DFT results

| compound | symmetry | method | result |
|---|---|---|---|
| Y2Cr2O7 | C2/m | r2SCAN+U | b-axis electron effective mass 2.3 m₀; me* (15° from [001]) 6.8 m₀; electron mass in a direction 15° away from the perpendicular to the b–c plane 11 m₀ |
| Li2MnGeSe4 | Pmn21 | DFT-r2SCAN | electron mass parallel to the a-axis 0.63 m₀; electron effective mass along c 0.99 m₀; b-axis electron effective mass 5.2 m₀ |
| thallium(I) selenite | C2/m | r2SCAN+rVV10 | me* (⊥ ab) 0.37 m₀; b-axis electron effective mass 0.75 m₀; electron mass parallel to the a-axis 1.1 m₀ |
| Ba2H3Br | P-3m1 | DFT-r2SCAN | electron effective mass in the ab plane 0.61 m₀; electron effective mass along c 0.45 m₀ |
| PuTl2GeSe4 | P2/m | r2SCAN+rVV10 | conduction-band effective mass at 13° from the a axis 3.9 m₀; b-axis electron effective mass 12 m₀; electron effective mass at 13° from c* 15 m₀ |
| AgCs5F6 | C2/m | DFT-r2SCAN | effective mass mn* for electrons 4° away from [10−1] 0.56 m₀; b-axis electron effective mass 0.61 m₀; effective mass mn* for electrons 3° away from [101] 0.63 m₀ |
| K2InAsCl6 | R3 | r2SCAN+rVV10 | electron effective mass in the ab plane 0.65 m₀; electron effective mass along c 0.67 m₀ |
| MgH6S4O16 | P21/c | r2SCAN+rVV10 | b-axis electron effective mass 0.54 m₀; effective mass mn* for electrons 11° away from [10−1] 0.55 m₀; effective mass mn* for electrons 13° away from [101] 0.57 m₀ |
| BiSb3O9 | P21/m | DFT-r2SCAN | b-axis electron effective mass 1.2 m₀; effective mass mn* for electrons 10° away from [10−1] 1.4 m₀; electron mass in a direction 23° away from the perpendicular to the b–c plane 1.6 m₀ |
| CrAgGeS3 | Cmcm | DFT-r2SCAN | b-axis electron effective mass 1.2 m₀; electron effective mass along c 1.2 m₀; electron mass parallel to the a-axis 1.2 m₀ |
| SnTl4S4 | P21/c | r2SCAN+rVV10 | effective mass mn* for electrons 3° away from [101] 0.44 m₀; b-axis electron effective mass 0.71 m₀; conduction-band effective mass at 21° from the a axis 1.3 m₀ |
| ZnAgKCl5 | C2/c | r2SCAN+rVV10 | electron effective mass at 10° from c* 0.33 m₀; conduction-band effective mass at 10° from the a axis 2.1 m₀; b-axis electron effective mass 8.4 m₀ |